Relaxed structures from a DFT study of interstitial H near the interface of ZrO2/SiO2 on Si(001)

They can include metastable forms and reference structures, such as a clean host or a free molecule. Learned potentials proposed many of the starting structures, and made any amorphous part.

A periodic cell (H5O130Si122Zr33, charge -1), relaxed in r2SCAN:
290
Lattice="10.8885 0 0 0 10.8885 0 1.0815 -0.3679 38.1182" pbc="T T T"
O 2.85 2.7 0.175
Si 4.029 3.827 0.284
O 8.31 8.088 0.256
Si 9.459 9.238 0.305
Si 1.585 1.699 0.413
Si 1.982 6.997 0.385
Si 4.088 9.34 0.409
Si 7.196 6.938 0.52
Si 7.52 1.772 0.561
Si 9.187 3.556 0.617
Si 2.821 0.014 1.612
Si 5.676 2.75 1.649
Si 0.241 8.112 1.571
Si 8.477 -0.001 1.736
Si 3.026 5.428 1.733
Si 8.307 5.352 1.82
Si 5.62 8.166 1.754
Si 0.101 2.73 1.865
Si 4.269 1.346 2.975
Si 9.78 6.764 3.022
Si 1.529 9.504 3.016
Si 1.559 4.125 3.084
Si 4.334 6.775 3.143
Si 7.023 9.546 3.059
Si 9.779 1.272 3.214
Si 6.921 4.068 3.172
Si 5.623 0.002 4.398
Si 2.929 2.707 4.386
Si 8.397 8.142 4.386
Si 2.91 8.163 4.406
Si 8.345 2.681 4.462
Si 5.641 5.439 4.547
Si 0.214 5.459 4.46
Si 0.254 10.811 4.51
Si 1.605 1.348 5.806
Si 6.975 1.337 5.803
Si 4.247 4.054 5.818
Si 9.73 4.067 5.798
Si 1.564 6.82 5.804
Si 7.052 6.811 5.822
Si 4.282 9.519 5.784
Si 9.73 9.474 5.814
Si 8.358 -0.027 7.137
Si 2.949 -0.004 7.182
Si 0.213 2.705 7.155
Si 5.633 2.708 7.16
Si 2.908 5.447 7.157
Si 8.39 5.429 7.186
Si 11.09 8.137 7.185
Si 5.66 8.168 7.16
Si 9.714 1.34 8.501
Si 1.558 4.094 8.519
Si 6.996 4.062 8.523
Si 4.291 6.788 8.516
Si 1.566 9.508 8.523
Si 7.024 9.525 8.532
Si 4.31 1.36 8.55
Si 9.74 6.788 8.564
Si 5.691 0.008 9.897
Si 11.055 -0.039 9.858
Si 8.347 2.689 9.879
Si 2.952 2.766 9.869
Si 5.646 5.428 9.89
Si 11.095 5.424 9.915
Si 2.948 8.162 9.882
Si 8.365 8.158 9.91
Si 1.557 1.363 11.109
Si 9.68 4.066 11.231
Si 1.583 6.805 11.248
Si 4.348 9.521 11.227
Si 7.025 1.345 11.318
Si 4.316 4.09 11.306
Si 6.985 6.796 11.258
Si 9.705 9.521 11.3
Si 2.963 0.07 12.439
Si 11.058 2.641 12.475
Si 8.334 5.441 12.616
Si 2.965 5.504 12.64
Si 11.111 8.159 12.614
Si 8.33 -0.05 12.73
Si 5.679 2.717 12.695
Si 5.677 8.171 12.662
Si 1.53 4.03 13.75
Si 1.664 9.595 13.79
Si 4.278 1.301 13.966
Si 9.779 1.314 13.974
Si 9.731 6.801 13.965
Si 7.008 4.106 14.083
Si 4.25 6.915 14.083
Si 7.001 9.47 14.186
Si 2.629 2.512 15.11
Si 10.938 5.174 15.111
Si 0.557 0.177 15.21
Si 8.725 2.953 15.251
Si 3.279 8.771 15.269
Si 5.098 10.393 15.277
Si 5.843 5.766 15.354
Si 8.245 7.84 15.494
O 1.568 1.385 15.642
O 9.846 4.074 15.715
O 7.064 6.757 15.801
H 0.845 5.808 16.184
O 3.063 3.32 16.449
O 8.192 2.182 16.589
O 11.206 10.253 16.614
H 5.377 -0.061 16.675
O 2.501 8.67 16.739
O 5.08 5.441 16.754
O 8.923 8.115 16.968
Si 1.295 9.378 17.596
O 6.496 3.617 17.878
Si 2.592 3.39 18.001
O 10.03 5.936 18.004
Si 7.859 2.761 18.072
O 1.072 4.001 18.095
Si 5.313 4.685 18.16
Si 9.789 7.526 18.227
O 11.235 8.252 18.26
O 9.234 3.506 18.545
O 2.66 1.912 18.622
O 3.834 4.218 18.67
Si 10.512 4.529 18.681
O 1.969 10.281 18.752
O 7.402 1.601 19.069
O 5.942 5.618 19.317
Si 2.065 0.78 19.601
O 9.001 7.784 19.642
O 11.449 1.285 19.961
O 6.615 10.168 20.056
O 10.76 4.802 20.241
Si 7.505 0.624 20.347
O 9.102 0.32 20.477
Si 6.392 5.275 20.843
O 2.941 0.615 20.938
Si 10.366 1.075 21.122
O 7.845 4.628 21.097
Si 9.217 8.071 21.236
Zr 5.961 8.898 21.416
O 5.303 4.231 21.477
O 6.376 6.751 21.524
O 10.417 9.023 21.538
O 7.07 1.265 21.75
O 3.259 5.818 21.697
O 10.014 2.472 21.929
Zr 9.746 4.529 21.87
O 4.099 8.299 21.856
O 9.357 6.672 22.101
O 7.889 8.667 22.065
O 2.89 3.196 22.213
Si 3.91 4.436 22.241
O 1.529 7.721 22.218
O 10.988 0.326 22.419
Si 3.01 7.242 22.415
O 5.269 10.417 22.673
Zr 3.224 1.095 22.869
O 11.322 4.847 23.202
Zr 0.673 9.274 23.175
Zr 7.61 6.728 23.369
O 2.561 10.013 23.4
Zr 6.545 0.932 23.668
O 4.91 2.066 23.723
O 1.615 1.843 23.803
O 3.858 4.699 23.883
O 6.48 5.121 23.859
O 8.872 4.915 23.972
O 5.883 7.724 24.044
Zr 10.43 1.592 24.061
O 8.4 2.053 24.094
O 3.344 7.283 24.087
Zr 1.896 3.856 24.23
Zr 4.409 9.29 24.259
O 11.455 7.863 24.741
O 10.64 -0.236 24.829
Zr 10.429 6.041 24.831
O 8.735 7.483 24.867
Zr 5.036 6.025 25.04
O 6.266 10.173 24.97
Zr 7.511 3.686 25.08
O 3.764 0.373 25.234
O 11.012 3.146 25.336
O 1.401 5.51 25.552
O 6.579 1.713 25.702
O 5.612 4.108 25.94
O 2.741 3.063 25.98
Zr 4.602 2.289 26.116
Zr 2.127 7.352 26.092
O 3.728 8.764 26.148
O 6.701 6.3 26.407
O 3.762 6.06 26.605
O 8.613 9.751 26.626
O 9.803 6.028 26.711
Zr 8.299 7.592 26.899
Zr 10.506 10.463 26.902
Zr 6.787 10.624 26.886
O 1.501 0.825 27.005
O 8.012 3.767 26.991
O 1.262 9.148 26.991
O 9.945 1.519 27.102
Zr 3.032 10.461 27.054
Zr 0.959 2.77 27.251
O 4.797 0.692 27.539
O 6.496 8.79 27.727
Zr 6.477 4.866 27.943
O 5.02 3.282 28.197
O 1.845 6.896 28.158
O 9.935 7.947 28.201
O 7.363 1.064 28.328
O 10.413 3.963 28.33
O 2.327 3.763 28.442
Zr 8.9 2.512 28.525
Zr 3.269 5.544 28.61
O 7.995 6.148 28.648
Zr 9.942 5.891 28.938
O 5.196 6.276 28.978
O 2.813 9.638 29.023
O 10.596 10.386 28.99
Zr 11.69 8.556 29.139
Zr 5.671 1.722 29.395
O 0.882 1.923 29.49
O 7.272 3.454 29.535
Zr 5.802 8.246 29.593
O 5.472 10.453 29.884
O 3.733 1.475 30.025
O 11.103 6.963 30.28
O 9.239 1.898 30.436
Zr 2.356 2.961 30.387
O 2.93 5.11 30.508
O 7.434 8.134 30.558
Zr 3.618 10.315 30.707
Zr 10.886 0.532 30.753
O 9.539 4.691 30.927
O 0.896 9.433 31.018
O 4.477 8.45 31.113
O 5.841 2.484 31.412
Zr 7.913 3.254 31.568
O 1.896 0.977 31.767
O 1.06 3.758 31.813
Si 7.779 8.392 32.126
O 3.527 3.418 32.236
Si 10.584 4.553 32.152
O 7.063 4.929 32.266
O 9.246 7.864 32.392
Zr 11.268 7.939 32.37
O 7.545 9.96 32.415
O 9.924 0.161 32.493
O 2.401 7.27 32.476
Zr 2.554 5.285 32.646
Si 4.812 2.577 32.679
O 7.813 1.716 32.814
O 11.215 5.864 32.829
O 3.003 9.831 32.761
O 4.21 1.096 33.011
O 6.603 7.574 32.963
Si 8.427 0.254 33.095
Si 2.688 0.478 33.13
O 4.766 5.983 33.221
O 9.785 3.614 33.26
Si 6.403 5.948 33.302
Zr 4.213 8.085 33.337
O 5.435 3.258 34.028
O 11.193 8.753 34.19
H 5.099 9.514 34.174
O 1.903 0.773 34.482
O 2.385 5.147 34.618
O 8.265 0.055 34.716
O 7.211 5.788 34.715
Si 9.992 3.433 34.91
O 3.362 7.554 35.075
O 11.504 2.866 35.285
O 8.794 2.5 35.438
O 3.487 2.5 35.533
O 9.655 4.895 35.507
O 9.239 7.458 35.471
Si 1.951 1.93 35.617
Si 5.111 2.761 35.554
Si 2.386 6.391 35.647
Si 10.739 8.121 35.587
Si 7.821 1.225 35.732
O 6.214 1.56 35.742
Si 8.495 6.034 35.679
O 11.774 6.936 35.959
O 5.419 3.78 36.805
O 10.799 9.198 36.84
O 1.857 1.237 37.091
O 2.806 5.815 37.124
O 8.189 0.755 37.233
O 7.868 5.958 37.184
H 5.82 9.542 37.321
H 10.767 3.626 37.418
O 4.089 7.826 38.077

A periodic cell (H5O130Si122Zr33, charge -1), relaxed in r2SCAN:
290
Lattice="10.8885 0 0 0 10.8885 0 1.0815 -0.3679 38.1182" pbc="T T T"
O 2.835 2.727 0.176
Si 4.002 3.865 0.319
O 8.297 8.115 0.263
Si 9.442 9.269 0.313
Si 1.569 1.725 0.413
Si 1.991 7.05 0.38
Si 4.096 9.392 0.445
Si 7.187 6.959 0.529
Si 7.497 1.807 0.607
Si 9.167 3.583 0.63
Si 2.81 0.056 1.631
Si 0.233 8.143 1.567
Si 5.653 2.789 1.679
Si 3.001 5.469 1.748
Si 8.464 0.023 1.753
Si 8.298 5.382 1.834
Si 5.618 8.19 1.77
Si 0.088 2.757 1.865
Si 4.254 1.378 2.998
Si 9.777 6.794 3.026
Si 1.52 9.53 3.02
Si 1.541 4.153 3.091
Si 7.016 9.57 3.076
Si 9.772 1.298 3.221
Si 6.912 4.101 3.189
Si 4.324 6.803 3.155
Si 5.612 0.026 4.41
Si 2.914 2.739 4.399
Si 2.899 8.191 4.413
Si 8.392 8.166 4.396
Si 8.336 2.705 4.471
Si 0.201 5.485 4.468
Si 0.246 10.836 4.515
Si 5.63 5.468 4.561
Si 1.594 1.371 5.814
Si 6.968 1.36 5.809
Si 4.237 4.08 5.828
Si 9.72 4.09 5.806
Si 1.557 6.843 5.808
Si 7.046 6.836 5.831
Si 4.271 9.542 5.792
Si 9.725 9.498 5.821
Si 8.351 -0.005 7.141
Si 2.938 0.018 7.188
Si 0.202 2.726 7.16
Si 5.624 2.729 7.165
Si 8.38 5.449 7.192
Si 2.899 5.471 7.162
Si 5.65 8.191 7.165
Si 11.082 8.158 7.189
Si 9.705 1.359 8.506
Si 1.551 4.114 8.52
Si 6.986 4.081 8.527
Si 4.284 6.807 8.522
Si 1.558 9.527 8.528
Si 7.019 9.544 8.533
Si 4.303 1.377 8.552
Si 9.734 6.807 8.566
Si 5.686 0.023 9.897
Si 11.045 -0.023 9.86
Si 8.336 2.707 9.882
Si 2.945 2.784 9.865
Si 5.639 5.444 9.894
Si 11.087 5.441 9.914
Si 2.941 8.179 9.886
Si 8.358 8.174 9.909
Si 1.551 1.381 11.102
Si 9.672 4.085 11.228
Si 1.575 6.818 11.248
Si 4.349 9.533 11.227
Si 7.017 1.357 11.319
Si 4.308 4.101 11.305
Si 6.983 6.811 11.258
Si 9.695 9.534 11.3
Si 2.964 0.089 12.426
Si 11.046 2.654 12.463
Si 2.955 5.511 12.635
Si 8.333 5.459 12.618
Si 11.1 8.171 12.611
Si 8.319 -0.041 12.731
Si 5.67 2.727 12.694
Si 5.676 8.179 12.665
Si 1.515 4.04 13.739
Si 1.667 9.607 13.762
Si 4.269 1.31 13.966
Si 9.774 1.323 13.962
Si 9.726 6.817 13.976
Si 7.009 4.112 14.072
Si 4.253 6.907 14.077
Si 6.995 9.479 14.195
Si 2.613 2.521 15.097
Si 10.932 5.181 15.113
Si 0.554 0.179 15.184
Si 8.72 2.956 15.243
Si 3.272 8.76 15.236
Si 5.082 10.395 15.275
Si 5.845 5.757 15.355
Si 8.238 7.849 15.513
O 1.559 1.388 15.633
O 9.838 4.08 15.705
O 7.054 6.764 15.791
H 0.84 5.811 16.187
O 3.041 3.362 16.415
O 8.175 2.179 16.568
O 11.186 10.22 16.562
H 5.351 -0.062 16.676
O 2.469 8.614 16.682
O 5.11 5.399 16.757
O 8.896 8.108 16.996
Si 1.278 9.341 17.541
O 6.474 3.545 17.925
Si 2.579 3.404 17.972
O 10.008 5.925 18.009
Si 7.863 2.719 18.073
O 1.061 4.01 18.08
Si 5.318 4.651 18.173
Si 9.777 7.514 18.247
O 11.226 8.235 18.238
O 2.641 1.903 18.534
O 9.233 3.484 18.521
O 3.825 4.205 18.66
Si 10.499 4.517 18.681
O 1.981 10.262 18.656
O 7.473 1.516 19.044
O 5.953 5.59 19.319
Si 2.064 0.756 19.501
O 9.032 7.778 19.677
O 11.449 1.236 19.891
O 6.644 10.1 20.044
O 10.75 4.77 20.239
Si 7.535 0.547 20.335
O 9.131 0.239 20.511
O 2.98 0.575 20.807
Si 6.414 5.215 20.839
Si 10.413 1.013 21.097
O 7.858 4.542 21.057
Si 9.214 8.025 21.287
Zr 5.946 8.83 21.403
O 5.324 4.163 21.454
O 6.404 6.667 21.558
O 4.086 8.198 21.597
O 7.07 1.216 21.72
O 3.248 5.749 21.678
O 10.401 8.972 21.658
O 10.054 2.409 21.899
Zr 9.736 4.469 21.87
O 2.913 3.137 22.139
O 9.352 6.6 22.106
O 7.878 8.603 22.09
Si 3.924 4.381 22.201
O 1.561 7.684 22.242
O 11.124 0.294 22.366
Si 3.059 7.207 22.36
Zr 3.217 1.024 22.727
O 5.3 10.306 22.682
O 11.341 4.804 23.161
Zr 0.745 9.236 23.215
Zr 7.605 6.675 23.401
O 2.659 9.99 23.373
Zr 6.6 0.843 23.639
O 4.869 1.893 23.726
O 1.697 1.793 23.785
O 3.897 4.609 23.852
O 6.494 5.037 23.895
Zr 10.49 1.544 24.016
O 8.897 4.876 23.983
O 3.442 7.251 24.009
O 8.456 1.984 24.069
O 5.912 7.677 24.076
Zr 1.919 3.821 24.18
Zr 4.437 9.278 24.387
Zr 10.485 6.042 24.765
O 8.801 7.491 24.817
O 11.522 7.874 24.808
O 10.755 10.64 24.829
Zr 5.039 5.957 25.039
O 6.324 10.137 24.993
Zr 7.553 3.617 25.118
O 11.052 3.088 25.273
O 3.829 0.206 25.428
O 1.433 5.468 25.497
O 6.622 1.678 25.629
Zr 4.564 2.15 25.939
O 2.764 3.05 25.946
O 5.637 4.013 26.01
Zr 2.126 7.278 26.224
O 3.694 8.652 26.174
O 6.742 6.293 26.371
O 8.723 9.84 26.535
O 3.771 5.987 26.623
O 9.877 6.03 26.655
Zr 8.372 7.627 26.833
Zr 6.932 -0.216 26.888
Zr 10.635 10.482 26.928
O 8.068 3.717 27.023
O 1.587 0.808 27.097
O 10.016 1.53 27.102
O 1.348 9.125 27.145
Zr 1.003 2.723 27.184
Zr 3.148 10.327 27.322
O 4.854 0.948 27.597
O 6.766 8.792 27.692
Zr 6.545 4.886 27.928
O 9.997 7.97 28.134
O 1.842 6.802 28.239
O 7.419 1.186 28.276
O 10.454 3.976 28.299
O 2.306 3.663 28.451
O 4.957 3.709 28.546
Zr 9.032 2.483 28.584
Zr 3.389 5.377 28.624
O 8.074 6.18 28.619
O 4.339 9.373 28.687
Zr 10.022 5.906 28.837
O 5.249 6.293 28.975
O 10.427 10.398 29.026
Zr 11.627 8.599 29.233
Zr 5.71 1.846 29.408
Zr 5.804 8.169 29.406
O 2.199 10.166 29.393
O 11.585 1.967 29.573
O 7.367 3.529 29.567
O 3.76 1.586 30.058
O 5.731 -0.004 30.179
O 11.017 6.955 30.33
Zr 2.292 2.908 30.384
O 2.831 5.067 30.516
O 9.112 1.871 30.574
O 7.392 8.196 30.573
Zr 3.832 10.349 30.553
Zr 10.866 0.486 30.792
O 9.57 4.652 30.932
O 4.596 8.472 31.12
O 11.414 9.379 31.188
Zr 7.924 3.374 31.497
O 5.971 2.545 31.577
O 1.874 0.999 31.799
O 1.056 3.68 31.929
Si 7.659 8.418 32.123
Si 10.572 4.479 32.181
O 3.544 3.429 32.251
O 7.101 5.035 32.289
O 2.377 7.231 32.402
Zr 11.051 7.837 32.393
O 9.072 7.803 32.528
O 7.499 9.99 32.485
O 9.895 0.31 32.632
Zr 2.515 5.201 32.635
Si 4.836 2.633 32.737
O 3.171 9.888 32.758
H 7.754 1.587 32.854
O 11.176 5.785 32.889
O 6.465 7.662 33.023
Si 8.399 0.254 33.15
Si 2.725 0.518 33.099
O 4.245 1.162 33.105
Zr 4.044 8.015 33.095
O 4.72 5.963 33.16
O 9.69 3.55 33.251
Si 6.358 6.01 33.316
O 5.446 3.323 34.096
O 11.153 8.743 34.187
O 1.948 0.765 34.481
O 2.409 5.226 34.618
O 7.157 5.86 34.74
O 8.112 0.111 34.753
Si 9.93 3.418 34.907
O 3.382 7.656 35.005
O 11.438 2.833 35.269
O 8.687 2.525 35.42
O 3.427 2.583 35.549
O 9.607 4.894 35.476
O 9.245 7.458 35.514
Si 1.919 1.929 35.606
Si 5.049 2.83 35.605
Si 2.433 6.485 35.627
Si 10.738 8.141 35.605
Si 8.466 6.051 35.685
Si 7.725 1.27 35.803
O 6.118 1.589 35.816
O 11.815 6.997 35.984
O 5.387 3.844 36.845
O 10.777 9.235 36.846
O 1.842 1.249 37.088
O 2.876 5.898 37.093
O 7.862 5.96 37.2
O 8.145 0.795 37.277
H 10.72 3.635 37.413
H 5.835 9.595 37.358
O 4.092 7.893 38.096

A periodic cell (H5O130Si122Zr33, charge +1), relaxed in r2SCAN:
290
Lattice="10.8885 0 0 0 10.8885 0 1.0815 -0.3679 38.1182" pbc="T T T"
O 2.889 2.716 0.126
O 8.331 8.101 0.204
Si 4.066 3.841 0.301
Si 9.473 9.259 0.298
Si 1.625 1.726 0.44
Si 2.02 7.041 0.407
Si 4.12 9.374 0.442
Si 7.211 6.968 0.532
Si 7.542 1.791 0.676
Si 9.203 3.569 0.651
Si 2.849 0.043 1.638
Si 0.26 8.143 1.572
Si 5.689 2.781 1.703
Si 3.055 5.453 1.736
Si 8.517 -0.001 1.779
Si 8.327 5.384 1.827
Si 5.65 8.193 1.776
Si 0.136 2.757 1.879
Si 4.285 1.37 3.012
Si 9.803 6.791 3.029
Si 1.549 9.527 3.028
Si 1.589 4.153 3.098
Si 7.05 9.562 3.092
Si 9.822 1.291 3.235
Si 6.949 4.106 3.198
Si 4.362 6.795 3.156
Si 5.647 0.023 4.42
Si 2.947 2.734 4.411
Si 2.931 8.182 4.413
Si 8.423 8.158 4.408
Si 8.374 2.702 4.472
Si 0.237 5.486 4.467
Si 0.286 10.831 4.534
Si 5.664 5.467 4.571
Si 1.629 1.37 5.828
Si 7.002 1.361 5.814
Si 4.27 4.078 5.835
Si 9.755 4.089 5.807
Si 1.587 6.843 5.813
Si 7.077 6.833 5.843
Si 4.302 9.537 5.796
Si 9.754 9.495 5.83
Si 8.38 -0.005 7.147
Si 2.972 0.014 7.196
Si 0.232 2.726 7.167
Si 5.656 2.728 7.171
Si 8.413 5.446 7.197
Si 2.928 5.469 7.167
Si 0.224 8.156 7.196
Si 5.679 8.189 7.173
Si 9.733 1.36 8.511
Si 1.579 4.114 8.526
Si 7.017 4.081 8.532
Si 4.31 6.807 8.527
Si 1.586 9.527 8.534
Si 7.045 9.546 8.538
Si 4.334 1.377 8.558
Si 9.762 6.806 8.572
Si 5.712 0.024 9.904
Si 11.072 -0.022 9.865
Si 8.363 2.705 9.887
Si 2.972 2.783 9.87
Si 5.665 5.444 9.896
Si 11.114 5.442 9.92
Si 2.966 8.178 9.892
Si 8.384 8.177 9.912
Si 1.577 1.381 11.109
Si 9.698 4.085 11.231
Si 4.368 9.536 11.232
Si 7.042 1.359 11.324
Si 4.332 4.103 11.308
Si 1.599 6.82 11.255
Si 7.004 6.817 11.258
Si 9.72 9.537 11.304
Si 2.983 0.087 12.438
Si 11.073 2.656 12.468
Si 2.978 5.512 12.64
Si 8.355 5.464 12.611
Si 11.123 8.174 12.616
Si 8.343 -0.038 12.735
Si 5.692 2.728 12.696
Si 5.693 8.182 12.665
Si 1.539 4.042 13.747
Si 1.682 9.61 13.781
Si 4.293 1.312 13.972
Si 9.796 1.329 13.967
Si 9.744 6.819 13.974
Si 7.027 4.125 14.064
Si 4.265 6.918 14.08
Si 7.009 9.485 14.192
Si 2.633 2.517 15.101
Si 10.952 5.187 15.112
Si 0.57 0.188 15.197
Si 8.741 2.978 15.227
Si 5.861 5.768 15.345
Si 3.288 8.768 15.255
Si 5.101 10.398 15.283
Si 8.244 7.852 15.495
O 1.581 1.39 15.658
O 9.86 4.089 15.73
O 7.068 6.766 15.813
H 0.856 5.815 16.193
O 3.063 3.343 16.437
O 8.176 2.213 16.56
O 11.201 10.242 16.594
H 5.376 -0.061 16.685
O 2.488 8.632 16.718
O 5.115 5.408 16.752
O 8.907 8.121 16.988
Si 1.285 9.352 17.557
Si 2.589 3.397 17.979
O 6.475 3.569 17.97
O 10.02 5.931 18.016
Si 7.863 2.741 18.052
O 1.065 3.993 18.105
Si 5.303 4.665 18.161
Si 9.781 7.523 18.223
O 11.223 8.253 18.27
O 2.665 1.912 18.592
O 9.226 3.493 18.557
O 3.818 4.222 18.677
Si 10.502 4.518 18.662
O 1.974 10.257 18.713
O 7.475 1.521 19.015
O 5.915 5.609 19.335
Si 2.058 0.762 19.526
O 8.999 7.756 19.662
O 11.446 1.263 19.919
O 6.639 10.116 20.025
O 10.738 4.781 20.24
Si 7.532 0.572 20.299
O 9.117 0.249 20.514
Si 6.359 5.216 20.84
O 2.936 0.581 20.876
Si 10.392 1.031 21.095
O 7.815 4.584 21.12
Si 9.186 8.019 21.253
Zr 5.954 8.827 21.336
O 5.287 4.159 21.484
O 6.328 6.674 21.572
O 10.362 8.982 21.619
O 7.066 1.241 21.692
O 3.253 5.764 21.74
Zr 9.719 4.485 21.836
O 10.025 2.419 21.923
O 4.109 8.248 21.986
O 9.326 6.622 22.127
O 7.835 8.6 22.063
O 2.844 3.154 22.191
Si 3.895 4.366 22.241
O 1.516 7.663 22.252
O 11.072 0.301 22.384
Si 2.993 7.178 22.464
O 5.333 10.319 22.629
Zr 3.144 1.031 22.783
O 11.291 4.831 23.194
Zr 0.668 9.235 23.186
Zr 7.565 6.642 23.376
O 2.563 9.97 23.364
Zr 6.575 0.873 23.584
O 4.875 1.965 23.66
O 1.613 1.821 23.819
O 3.859 4.579 23.905
O 6.455 5.017 23.927
Zr 10.426 1.554 24.008
O 8.849 4.887 24.002
O 8.407 2.015 24.074
O 3.318 7.191 24.136
O 5.867 7.625 24.129
Zr 1.847 3.842 24.203
Zr 4.419 9.206 24.207
Zr 10.418 6.044 24.793
O 8.707 7.479 24.848
O 11.448 7.858 24.782
O 10.629 10.627 24.826
O 6.235 10.157 24.953
Zr 7.524 3.635 25.128
Zr 5.009 5.942 25.078
O 3.714 0.318 25.194
O 10.972 3.104 25.317
O 6.577 1.691 25.625
O 1.364 5.48 25.552
Zr 4.525 2.221 25.799
O 2.7 3.046 25.98
O 5.589 4.029 26.063
Zr 2.122 7.317 26.129
O 3.711 8.756 26.137
O 6.686 6.299 26.435
O 3.744 6.02 26.643
O 8.586 9.794 26.607
O 9.766 6.021 26.686
Zr 6.789 -0.201 26.835
Zr 8.282 7.618 26.852
Zr 10.512 10.42 26.891
O 1.468 0.806 27.014
O 1.287 9.146 27.011
Zr 3.033 10.473 27.024
O 9.921 1.48 27.135
O 7.993 3.751 27.052
Zr 0.926 2.757 27.202
O 4.714 0.909 27.471
O 6.468 8.859 27.688
Zr 6.485 4.94 27.996
O 9.978 7.993 28.103
O 1.842 6.855 28.192
O 7.265 1.159 28.313
O 10.386 3.948 28.328
O 2.24 3.747 28.446
Zr 8.905 2.491 28.53
O 4.903 3.682 28.611
Zr 3.337 5.471 28.639
O 8.021 6.213 28.669
Zr 9.965 5.911 28.839
O 5.189 6.408 28.999
O 2.797 9.671 29.03
O 10.595 10.37 29.024
Zr 11.712 8.544 29.133
Zr 5.578 1.869 29.331
Zr 5.771 8.34 29.535
O 11.682 1.91 29.557
O 7.309 3.524 29.562
O 5.405 10.521 29.833
O 3.691 1.519 30.032
O 11.019 6.985 30.27
Zr 2.297 2.97 30.361
O 9.145 1.856 30.502
O 2.82 5.106 30.53
O 7.383 8.238 30.56
Zr 3.593 10.365 30.695
Zr 10.859 0.497 30.763
O 9.54 4.647 30.954
O 4.442 8.497 31.095
O 0.896 9.398 31.065
O 5.871 2.462 31.432
Zr 7.917 3.33 31.485
O 1.914 0.885 31.781
O 1.037 3.67 31.894
Si 7.694 8.395 32.132
O 3.515 3.402 32.227
Si 10.565 4.492 32.19
O 7.05 4.951 32.264
Zr 11.16 7.891 32.342
O 2.402 7.215 32.438
O 9.157 7.857 32.408
O 9.876 0.156 32.543
O 7.461 9.946 32.552
Si 4.801 2.577 32.659
Zr 2.504 5.186 32.667
O 11.208 5.824 32.82
O 3.137 9.833 32.892
O 4.227 1.094 33.018
O 7.762 1.672 32.955
O 6.499 7.591 32.964
Si 8.444 0.148 33.223
Si 2.699 0.477 33.165
O 4.726 5.932 33.188
Zr 4.054 7.974 33.181
O 9.746 3.581 33.298
Si 6.367 5.949 33.314
H 7.053 1.901 33.58
O 5.505 3.199 34.005
O 11.162 8.733 34.142
O 1.908 0.793 34.498
O 2.414 5.202 34.627
O 7.188 5.812 34.71
O 8.274 0.008 34.828
Si 9.997 3.427 34.959
O 3.386 7.615 35.023
O 11.53 2.894 35.28
O 9.241 7.454 35.437
O 8.825 2.446 35.473
O 3.516 2.517 35.486
O 9.617 4.888 35.514
Si 1.972 1.952 35.643
Si 5.14 2.753 35.571
Si 10.73 8.138 35.58
O 6.255 1.531 35.691
Si 8.475 6.048 35.697
Si 2.417 6.45 35.663
Si 7.861 1.195 35.862
O 11.797 6.973 35.924
O 5.484 3.764 36.794
O 10.795 9.224 36.81
O 1.896 1.26 37.099
O 2.856 5.882 37.114
O 7.847 5.993 37.188
O 8.174 0.746 37.347
H 5.849 9.575 37.345
H 10.737 3.591 37.418
O 4.123 7.869 38.07
